DFT results

According to DFT-HSE06, diffusion of interstitial Br in α-BeO (path: the lowest for long-range travel within one plane, charge +1) (remark: a rival form or path lies close; not checked against measurements) has a volume of migration, defined as +∂E_m/∂p of -0.7 Å³, a dE_m/dε for in-plane biaxial strain, (001) plane (ε > 0 in tension) of -13 meV/%, a min. dE_m/dε over orientations (uniaxial stress ∥ [100], tensile ε > 0) of -52 meV/% and a largest (most positive) strain coefficient of the migration energy among orientations, under uniaxial tension along [100] of 29 meV/%.
According to DFT-HSE06, vacancy-assisted diffusion of substitutional Sc on In sites in cubic InP in F-43m, no. 216 (path: the lowest for long-range travel, charge -3) (remark: a rival form or path lies close; the same calculation in r2SCAN missed its lab check) has a volume of migration, defined as +∂E_m/∂p of -1.0 Å³, a lowest slope of migration energy vs. tensile biaxial strain in the (001) plane among hop orientations of -40 meV/%, a dE_m/dε for in-plane biaxial strain, (001) plane (ε > 0 in tension, max. over orientations) of 85 meV/%, a min. dE_m/dε over orientations (uniaxial stress ∥ [110], tensile ε > 0) of -26 meV/% and a largest (most positive) strain coefficient of the migration energy among orientations, under uniaxial tension along [110] of 67 meV/%.
At the DFT-HSE06 level, vacancy-assisted diffusion of substitutional Zr on Ge sites in rutile GeO2 in P42/mnm, no. 136 (path: the lowest for long-range travel along one line, charge -4) (remark: a rival form or path lies close; not checked against measurements) shows a volume of migration, defined as +∂E_m/∂p of 1.3 Å³, a dE_m/dε for in-plane biaxial strain, (001) plane (ε > 0 in tension) of 102 meV/%, a min. dE_m/dε over orientations (uniaxial stress ∥ [100], tensile ε > 0) of -18 meV/% and a largest (most positive) strain coefficient of the migration energy among orientations, under uniaxial tension along [100] of 75 meV/%.
According to DFT-PBEsol, Ca migration by the vacancy mechanism in cubic Y2O3 in Ia-3 (path: the lowest for long-range travel, on Y's site, paired with a vacancy of Y, charge -4) (remark: the pair may not be bound; a rival form or path lies close; not checked against measurements) has a volume of migration, defined as +∂E_m/∂p of -1.3 Å³, a lowest slope of migration energy vs. tensile biaxial strain in the (001) plane among hop orientations of -48 meV/%, a dE_m/dε for in-plane biaxial strain, (001) plane (ε > 0 in tension, max. over orientations) of 103 meV/%, a min. dE_m/dε over orientations (uniaxial stress ∥ [110], tensile ε > 0) of -57 meV/% and a largest (most positive) strain coefficient of the migration energy among orientations, under uniaxial tension along [110] of 93 meV/%.
At the DFT-HSE06 level, vacancy-assisted diffusion of substitutional S on O sites in anatase TiO2 in I41/amd, no. 141 (path: the lowest for long-range travel, charge +2) (remark: a rival form or path lies close; not checked against measurements) shows a volume of migration, defined as +∂E_m/∂p of 3.4 Å³, a dE_m/dε for in-plane biaxial strain, (001) plane (ε > 0 in tension) of 53 meV/%, a min. dE_m/dε over orientations (uniaxial stress ∥ [100], tensile ε > 0) of -32 meV/% and a largest (most positive) strain coefficient of the migration energy among orientations, under uniaxial tension along [100] of 74 meV/%.
According to DFT-r2SCAN, vacancy-assisted diffusion of substitutional S on O sites in rhombohedral perovskite AlLaO3 (path: the lowest for long-range travel, charge +2) (remark: rough, as the host's stress is far from linear; a rival form or path lies close; an unconfirmed saddle; not checked against measurements) has a volume of migration, defined as +∂E_m/∂p of 2.3 Å³, a dE_m/dε for in-plane biaxial strain, (001) plane (ε > 0 in tension) of -103 meV/%, a min. dE_m/dε over orientations (uniaxial stress ∥ [100], tensile ε > 0) of -86 meV/% and a largest (most positive) strain coefficient of the migration energy among orientations, under uniaxial tension along [100] of 25 meV/%.
At the DFT-PBEsol level, diffusion of interstitial C in Au in Fm-3m, no. 225 (path: the lowest for long-range travel) (remark: this method missed its lab check) shows a volume of migration, defined as +∂E_m/∂p of -0.6 Å³, a lowest slope of migration energy vs. tensile biaxial strain in the (111) plane among hop orientations of -84 meV/%, a dE_m/dε for in-plane biaxial strain, (111) plane (ε > 0 in tension, max. over orientations) of 33 meV/% and a strain derivative of the migration barrier for uniaxial stress along [100] (tensile strain positive) of 0 meV/%.
According to DFT-PBEsol, diffusion of interstitial Pt in calcium fluoride (CaF2) in Fm-3m, no. 225 (path: the lowest for long-range travel, charge 0) (remark: a rival form or path lies close; not checked against measurements) has a volume of migration, defined as +∂E_m/∂p of -1.4 Å³, a lowest slope of migration energy vs. tensile biaxial strain in the (001) plane among hop orientations of -11 meV/%, a dE_m/dε for in-plane biaxial strain, (001) plane (ε > 0 in tension, max. over orientations) of 23 meV/%, a min. dE_m/dε over orientations (uniaxial stress ∥ [110], tensile ε > 0) of -36 meV/% and a largest (most positive) strain coefficient of the migration energy among orientations, under uniaxial tension along [110] of 47 meV/%.